DFT results

Q: What does r2SCAN+U+rVV10 give for HgCrBr3 in R-3?
A: The net magnetic moment μ is 0.60 μ_B/atom.

Q: What does r2SCAN+rVV10 give for C13H5Cl4N2S in P-1?
A: The shear modulus is 6.3 GPa, the Young's modulus is 16.3 GPa, the lateral contraction ratio ν is 0.29, the ρ_calc is 1.87 g/cm³, the modulus of hydrostatic compression is 12.1 GPa and the universal anisotropic index is 5.9.